BEEF-vdW on rescaled rev-vdW-DF2 geometries gives a single Ir-for-Ni substitution 1.4 Å under the terminating Al plane of NiAl(100) (remark: the same calculation in rev-vdW-DF2 missed its lab check on pure metals; the clean slab may be magnetic) a substitution energy of Ir for Ni relative to solid Ir and ferromagnetic bulk Ni of -0.57 eV. rev-vdW-DF2 gives one Hf atom filling a single Ti vacancy 0.4 Å beneath the Si/Ti-terminated (210) facet of TiSi (lattice constants b < c < a) (remark: this method missed its lab check on pure metals) a reaction energy ΔE for host + Hf(s) → Hf-substituted host + Ti(s) of 0.15 eV and an energy of the impurity at this site relative to the same kind of site 5.1 Å deep (negative means more stable here) of 0.04 eV.